Simulation summary

compound; space group; theory; resistivity times mean free path along worst axis [×10⁻¹⁶ Ω m²]
Zr5HgIn4; P4/mmm; r²SCAN; 30.5